GeS2 in the amorphous state, reaction S-S + CH3OH → S-OCH3 + H-S of one molecule with one S-S bond, at one 2.05 Å bond picked as typical, with the attacked S bonded to 1 S and 1 Ge, and the leaving S to 1 S and 1 Ge at an angle of 101° to the bond, at the transition state by r2SCAN+rVV10 (remark: a learned potential made the glass; the highest of 2 saddles) -> imaginary wavenumber with the rest of the glass held still 440 cm-1, distance from the attacked S to the leaving S 2.07 Å, distance from the attacked S to the molecule's O 2.12 Å, distance from the molecule's O to the transferred H 1.94 Å, distance from the leaving S to the transferred H 1.40 Å
borophosphosilicate glass with three B and two P to 14 Si (modelled as Si28B6P4O75), reaction P-O + H2S → P-SH + H-O of one molecule with one P-O bond, at one 1.59 Å bond picked as typical, with the attacked P bonded to 4 O, and the leaving O to 1 P and 1 Si at an angle of 129° to the bond, at the transition state by r2SCAN+rVV10 (remark: the glass is a bond-switching model; other bonds change too; the highest of 2 saddles; a higher saddle may lie on the way) -> imaginary wavenumber with the rest of the glass held still 90 cm-1, distance from the attacked P to the leaving O 2.26 Å, distance from the attacked P to the molecule's S 2.04 Å, distance from the molecule's S to the transferred H 3.73 Å, distance from the leaving O to the transferred H 1.60 Å
amorphous InGaZnO4, reaction In-O + H2 → In-H + H-O of one molecule with one In-O bond, at one 2.09 Å bond picked for a low transition state, with the attacked In bonded to 5 O, and the leaving O to 1 Zn and 2 In at angles of 93° and 132° to the bond, at the transition state by r2SCAN+rVV10 (remark: a learned potential made the glass; other bonds change too; reducing the cations instead may be far more favourable) -> imaginary wavenumber with the rest of the glass held still 416 cm-1, distance from the attacked In to the leaving O 3.50 Å, distance from the attacked In to the molecule's attacking H 2.06 Å, distance from the molecule's attacking H to the transferred H 0.86 Å, distance from the leaving O to the transferred H 1.45 Å
Hf2Si2O5N2 in the amorphous state, reaction Si-N + H2 → Si-H + H-N of one molecule with one Si-N bond, at one 1.78 Å bond picked for a low product, with the attacked Si bonded to 3 O and 1 N, and the leaving N to 3 Si at angles of 116° and 120° to the bond, at the transition state by r2SCAN+rVV10 (remark: a learned potential made the glass) -> imaginary wavenumber with the rest of the glass held still 1319 cm-1, distance from the attacked Si to the leaving N 2.07 Å, distance from the attacked Si to the molecule's attacking H 1.70 Å, distance from the molecule's attacking H to the transferred H 1.00 Å, distance from the leaving N to the transferred H 1.35 Å